Computed values

[r2SCAN] Cu2ZnSiSe2S2 (C2): NN Si–S separation = 2.16 Å, NN Cu–S separation = 2.27 Å, NN Si–Se separation = 2.30 Å, NN Zn–S separation = 2.37 Å
[r2SCAN] AgZn3GaS5 (P1): NN Ga–S separation = 2.27 Å, NN Zn–S separation = 2.29 Å, NN Ag–S separation = 2.52 Å
[r2SCAN] Ba3Mg2Cu2P4 (P-3m1): NN Cu–P separation = 2.47 Å, NN Mg–P separation = 2.59 Å, NN Ba–P separation = 3.27 Å
[r2SCAN] RbMg(CO3)F (P-62m): NN C–O separation = 1.28 Å, NN Mg–F separation = 1.97 Å, NN Rb–O separation = 2.94 Å
[r2SCAN+U+rVV10] pyrochroite Mn(OH)2 (P-3m1): NN O–H separation = 0.96 Å, NN Mn–O separation = 2.20 Å
[r2SCAN] YbPdCu4 (F-43m): Cu–Cu nearest-neighbor distance = 2.46 Å, NN Pd–Cu separation = 2.90 Å, NN Yb–Cu separation = 2.90 Å
[r2SCAN] CaCuN (P4_2/mmc): NN Cu–N separation = 1.83 Å, NN Ca–N separation = 2.49 Å
[r2SCAN] Y2C (Fd-3m): NN Y–C separation = 2.49 Å